DFT results

We ran r²SCAN on the barium magnesium rhenium oxide Ba₄MgRe₂O₁₂ (R3m) and found that its mean net atomic charge of Ba from Bader analysis is 1.64 e, its mean net atomic charge of Mg from Bader analysis is 1.75 e, its mean net atomic charge of Re from Bader analysis is 3.06 e and its mean net atomic charge of O from Bader analysis is -1.20 e.

We ran r²SCAN on Ba3Sn2O7 (I4/mmm) and found that its mean net atomic charge of Ba from Bader analysis is 1.56 e, its mean net atomic charge of Sn from Bader analysis is 2.55 e and its mean net atomic charge of O from Bader analysis is -1.40 e.